Simulation summary

formula  symmetry  system  theory  remark  result
SnMoSe₃Te  No. 6  -  rev-vdW-DF2  -  average DOS within approximately ±0.2 eV of the Fermi level 0.548 states/eV per atom
YNi₂Cu₄  -  slab model of the (101) surface, about 8 Å thick (on the ordered crystal's own axes)  rev-vdW-DF2  -  average DOS within approximately ±0.2 eV of the Fermi level 0.644 states/eV per atom
YCuPb  -  slab model of the (10-10) surface, about 8 Å thick, with Ag for the outermost Cu  r²SCAN  -  average DOS within approximately ±0.2 eV of the Fermi level 0.564 states/eV per atom
TaW  No. 227  (311)-oriented surface, 7.7 Å film  HISS  -  average DOS within approximately ±0.2 eV of the Fermi level 0.689 states/eV per atom
CeCu₂Si₂  No. 139  (100)-oriented surface, 4.0 Å film  r²SCAN+D4  -  average DOS within approximately ±0.2 eV of the Fermi level 1.987 states/eV per atom
TaNb₅Mo₆  No. 71  (001)-oriented surface, 6.8 Å film  HSE06  -  average DOS within approximately ±0.2 eV of the Fermi level 0.941 states/eV per atom
NbCr₂  No. 194  (10-10)-oriented surface, 4.2 Å film  r²SCAN  -  average DOS within approximately ±0.2 eV of the Fermi level 1.239 states/eV per atom
NiAlP  F-43m  (110) surface, 11.5 Å film  HSE06  -  average DOS within approximately ±0.2 eV of the Fermi level 0.119 states/eV per atom
Pt2Ga2Al  P-3m1  (10-10) surface, 11.0 Å film  HSE12  -  average DOS within approximately ±0.2 eV of the Fermi level 0.252 states/eV per atom
MgScIrNi  No. 216  (110)-oriented surface, 6.6 Å film  vdW-DF3-opt2  -  average DOS within approximately ±0.2 eV of the Fermi level 0.516 states/eV per atom
Rh₃Zn₂Al  No. 65  (010)-oriented surface, 18.9 Å film  PBEsol  -  average DOS within approximately ±0.2 eV of the Fermi level 0.413 states/eV per atom
NbVMo₂  No. 225  (110)-oriented surface, 6.6 Å film  HSE06  -  average DOS within approximately ±0.2 eV of the Fermi level 0.929 states/eV per atom
Pt4Si  P4/nmm  (100) surface, 3.9 Å film  r²SCAN+D3(BJ)  doubtful  average DOS within approximately ±0.2 eV of the Fermi level 0.755 states/eV per atom
RuPdGa₂  No. 225  -  HSEsol  -  average DOS within approximately ±0.2 eV of the Fermi level 0.336 states/eV per atom; mean Fermi velocity ⟨v_F⟩ 5.603 10⁵ m/s
TiMo8  C2/m  -  r²SCAN+SOC  -  average DOS within approximately ±0.2 eV of the Fermi level 0.524 states/eV per atom
SrPt2CuSi2  -  (10-10) film, about 11 Å thick (on the ordered crystal's own axes)  SG4  doubtful  average DOS within approximately ±0.2 eV of the Fermi level 0.371 states/eV per atom